DFT results

## Au2Ag3Zn6 (C2/m), (100) surface, 18.7 Å film
r²SCAN+SOC results
electron work function: 4.4 eV

## AlB2-type YB<sub>2</sub> (10-11), 11.4 Å thick
PBEsol results
electron work function: 3.2 eV

## Au<sub>3</sub>Cu (10-10) (No. 166), 8.2 Å thick
PBEsol results
electron work function: 5.2 eV

## HfCuGe2 (P4/nmm), (100) surface, 5.6 Å film
HISS+SOC results
electron work function: 4.4 eV

## Ni<sub>3</sub>Au<sub>2</sub>In<sub>2</sub> (0001) (No. 166), 20.0 Å thick
rMS-RPBEl results
electron work function: 4.5 eV

## Ti<sub>3</sub>GaN (100) (No. 127), 5.7 Å thick
r2SCAN results
electron work function: 2.8 eV

## Fe<sub>6</sub>Co (101) (No. 139), 8.3 Å thick
BEEF-vdW results
electron work function: 4.2 eV

## Ru4Ni (Immm), (001) surface, 13.1 Å film
LDA results
electron work function: 4.8 eV